First-principles data

According to HSE06 on r2SCAN geometries, an In atom (neighbours O at 2.08, 2.14, 2.18, 2.19 and 2.27 Å; H at 1.90 Å; nearest metal Ga at 2.98 Å; 1.9 Å from the defect) at an O vacancy holding two H (charge 0; as two H on metals; the missing O was bonded to 3 In and 1 Zn; nearest metals In at 1.8 Å, Zn at 2.0 Å, In at 2.2 Å, In at 2.6 Å and Ga at 3.5 Å) in amorphous InGaZnO4 (remark: such values missed their lab check, which had only other elements; a learned potential made the glass; includes a lasting rearrangement of the glass) has a C_Q(¹¹⁵In) of -160 MHz and an electric-field-gradient (EFG) asymmetry η of 0.62.